Formula, Space group, Method, Remark, "Energy of mixing ΔE_mix (reference states: HgSb2Se2Cl2 and HgSb2S2Cl2, both in space group C2/m) [meV/atom]"
HgSb2SeSCl2, "Cm, No. 8", GGA-PBEsol, doubtful: the cell and its end members may not have kept one structure, 1.528